Computed values

- Ru2Ir(10-10) slab (P-3m1), 9.4 Å film: vdW-DF-cx (remark: doubtful: it includes the strain energy of another functional's geometry) surface energy per unit area 3.5 J/m2
- Co2AgAl(11-20) slab (P3m1), 5.4 Å film: PBEsol surface energy per unit area 1.6 J/m2
- MgPt3(311) slab (Pm-3m), 10.6 Å film: PET-MAD-S 1.6 (machine-learned potential) surface energy per unit area 2.0 J/m2
- AgCu7(100) slab (I4/mmm), 9.1 Å film: HSE06 (remark: doubtful: it includes the strain energy of another functional's geometry) surface energy per unit area 1.3 J/m2
- TaPt5(010) slab (C2/m), 7.8 Å film: mBEEF (remark: doubtful: it includes the strain energy of another functional's geometry) surface energy per unit area 2.4 J/m2
- Fe5Ni(010) slab (C2/m), 14.6 Å film: EAM (force field) (remark: not the ground state) surface energy per unit area 1.7 J/m2
- MnPd4(001) slab (I4/m), 5.9 Å film: r2SCAN (remark: not the ground state) surface energy per unit area 1.7 J/m2
- MnFe2Co2(010) slab (Fmmm), 7.9 Å film: r2SCAN surface energy per unit area 2.1 J/m2
- Ta2MoO6(001) slab (P42/mnm), 4.3 Å film: r²SCAN+rVV10 surface energy per unit area 2.5 J/m2
- Au5Ag4Al(110) slab (P4/mmm), 4.2 Å film: LDA (remark: doubtful: it includes the strain energy of another functional's geometry) surface energy per unit area 1.6 J/m2
- Sc5SnTe5(100) slab (C2/m), 6.1 Å film: vdW-DF-C09 (remark: doubtful: it includes the strain energy of another functional's geometry) surface energy per unit area 1.3 J/m2
- BaZnOS (P3m1), (11-20) surface, 8.0 Å film: LDA (remark: doubtful: it includes the strain energy of another functional's geometry) surface energy per unit area 0.6 J/m2
- K2GeF6 (Fm-3m), (110) surface, 8.7 Å film: WC (remark: doubtful: it includes the strain energy of another functional's geometry) surface energy per unit area 0.2 J/m2
- Hf3NbCN2(100) slab (I4mm), 4.5 Å film: MACE-MPA-0 (machine-learned potential) surface energy per unit area 1.7 J/m2
- AgCl(100) slab (P42/mnm), 10.6 Å film: PET-OMat-S (machine-learned potential) surface energy per unit area 0.1 J/m2
- InGaNAs (P3m1), (11-20) surface, 7.5 Å film: PBEsol surface energy per unit area 0.5 J/m2
- NbRhCuIn(110) slab (F-43m), 4.4 Å film: BLYP (remark: doubtful: it includes the strain energy of another functional's geometry) surface energy per unit area 0.9 J/m2
- RbK2SnSb3(010) slab (Cm), 10.8 Å film: HSE06 (remark: doubtful: it includes the strain energy of another functional's geometry) surface energy per unit area 0.3 J/m2
- AgSn2As3 (Cc), (010) surface, 12.8 Å film: PET-OMat-S (machine-learned potential) surface energy per unit area 0.4 J/m2
- Sc2SeS(11-20) slab (R3m), 10.9 Å film: HSE06 (remark: doubtful: it includes the strain energy of another functional's geometry) surface energy per unit area 1.2 J/m2
- Ti3W(001) slab (Cmcm), 4.4 Å film: HSE12s (remark: doubtful: it includes the strain energy of another functional's geometry) surface energy per unit area 2.1 J/m2
- Hf5Rh4Zn(101) slab (P4/mmm), 12.9 Å film: PBEsol surface energy per unit area 2.4 J/m2
- BeZn3Se4(11-20) slab (R3m), 9.7 Å film: HSE06 surface energy per unit area 0.3 J/m2
- Ni3Al(001) slab (Pmmn), 12.8 Å film: PET-MAD-S 1.6 (machine-learned potential) surface energy per unit area 2.2 J/m2
- Ba2CuO3(100) slab (Immm), 5.6 Å film: MACE-MPA-0 (machine-learned potential) surface energy per unit area 1.2 J/m2
- Ca2Pd3Sb(10-10) slab (P63/mmc), 14.5 Å film: LDA (remark: doubtful: it includes the strain energy of another functional's geometry) surface energy per unit area 1.3 J/m2
- Mg2RuGa (P63/mmc), (10-10) surface, 14.9 Å film: PBEsol surface energy per unit area 1.7 J/m2
- PaO2(110) slab (Fm-3m), 5.7 Å film: r2SCAN surface energy per unit area 1.6 J/m2
- NbW2Mo4 (Fmmm), (100) surface, 7.9 Å film: vdW-DF-cx (remark: doubtful: it includes the strain energy of another functional's geometry) surface energy per unit area 4.0 J/m2
- Rb2LiIrH6 (P-3m1), (11-20) surface, 8.9 Å film: HSEsol+SOC (remark: doubtful: it includes the strain energy of another functional's geometry) surface energy per unit area 0.3 J/m2
- Zn2CdTe3(100) slab (Cmc21), 19.7 Å film: bond-order (force field) surface energy per unit area 0.7 J/m2
- Ta4NbW5(101) slab (P4/mmm), 9.4 Å film: HSE06 (remark: doubtful: it includes the strain energy of another functional's geometry) surface energy per unit area 3.7 J/m2